First-principles data

crystal & symmetry & functional & net magnetic moment μ [μB per atom] \\
\hline
tantalum germanide Ta5Ge4 & I4/m & r2SCAN & 0.00 \\
V3Ru2Ir4Ga3 intermetallic & Imm2 & r2SCAN & 0.00 \\
PtSnTe & Pmn21 & r2SCAN+rVV10 & 0.00 \\
LuZnSn intermetallic & P63/mmc & r2SCAN & 0.00 \\
MgCAs2 & I-42d & HSE06 & 0.00 \\
hafnium iron germanide HfFe6Ge6 & P6/mmm & r2SCAN & 0.00 \\
nickel manganese technetium oxide NiMn2TcO6 & P21/c & r2SCAN+U & 0.90 \\
calcium platinum arsenide CaPtAs & I41md & r2SCAN & 0.00 \\